{"compound": "cubic LaAlO₃(110) deposited on TiAl(110)", "method": "r2SCAN+rVV10", "remark": "an idealized interface; this method failed its lab check", "relaxed-ion interfacial 1/C [m²/F]": -1.8, "added EOT (electronic + ionic response) [Å]": -0.6}
{"compound": "Y₂SiO₅(111̄) deposited on Pt(111), which rearranged", "method": "r2SCAN+rVV10", "remark": "an idealized interface; this method failed its lab check", "relaxed-ion interfacial 1/C [m²/F]": 0.0, "added EOT (electronic + ionic response) [Å]": 0.0}
{"compound": "R-3m YOF(0001) on Fm-3m HfN(100)", "method": "r2SCAN+rVV10", "remark": "an idealized interface; this method failed its lab check", "relaxed-ion interfacial 1/C [m²/F]": -0.4, "added EOT (electronic + ionic response) [Å]": -0.1}
{"compound": "P31c Si3N4(10-10) on Fm-3m NiSi2(110), which rearranged", "method": "r2SCAN+rVV10", "remark": "an idealized interface; this method failed its lab check", "relaxed-ion interfacial 1/C [m²/F]": 0.3, "added EOT (electronic + ionic response) [Å]": 0.1}
{"compound": "cubic HfO₂(110) (distorted by relaxation) deposited on TiC(100)", "method": "r2SCAN+rVV10", "remark": "it rests on a soft mode; an idealized interface; this method failed its lab check", "relaxed-ion interfacial 1/C [m²/F]": 2.8, "added EOT (electronic + ionic response) [Å]": 1.0}
{"compound": "Zr₃GeO₈(001) deposited on Nb(100)", "method": "r2SCAN+rVV10", "remark": "an idealized interface; this method failed its lab check", "relaxed-ion interfacial 1/C [m²/F]": -0.4, "added EOT (electronic + ionic response) [Å]": -0.1}
{"compound": "monoclinic Al₂O₃(100) deposited on Fe(100)", "method": "r2SCAN+rVV10", "remark": "an idealized interface; this method failed its lab check", "relaxed-ion interfacial 1/C [m²/F]": -0.5, "added EOT (electronic + ionic response) [Å]": -0.2}
{"compound": "P42/nmc HfO2(001), distorted by relaxation, on P42/mnm MoO2(001)", "method": "r2SCAN+rVV10", "remark": "an idealized interface; this method failed its lab check", "relaxed-ion interfacial 1/C [m²/F]": 2.6, "added EOT (electronic + ionic response) [Å]": 0.9}
{"compound": "Zr₃GeO₈(101) deposited on Ag(111)", "method": "r2SCAN+rVV10", "remark": "an idealized interface; this method failed its lab check", "relaxed-ion interfacial 1/C [m²/F]": 1.5, "added EOT (electronic + ionic response) [Å]": 0.5}
{"compound": "MgAl₂O₄(100) deposited on Au(100)", "method": "r2SCAN+rVV10", "remark": "an idealized interface; this method failed its lab check", "relaxed-ion interfacial 1/C [m²/F]": -1.5, "added EOT (electronic + ionic response) [Å]": -0.5}
{"compound": "MgF₂(101) deposited on Pd(111)", "method": "r2SCAN+rVV10", "remark": "an idealized interface; this method failed its lab check", "relaxed-ion interfacial 1/C [m²/F]": -1.7, "added EOT (electronic + ionic response) [Å]": -0.6}
{"compound": "ZrSiO₄(110) deposited on Fe(110)", "method": "r2SCAN+rVV10", "remark": "an idealized interface; this method failed its lab check", "relaxed-ion interfacial 1/C [m²/F]": 0.1, "added EOT (electronic + ionic response) [Å]": 0.0}
{"compound": "orthorhombic SrZrO₃(010) deposited on Pt(100)", "method": "r2SCAN+rVV10", "remark": "it rests on a soft mode; an idealized interface; this method failed its lab check", "relaxed-ion interfacial 1/C [m²/F]": -0.1, "added EOT (electronic + ionic response) [Å]": 0.0}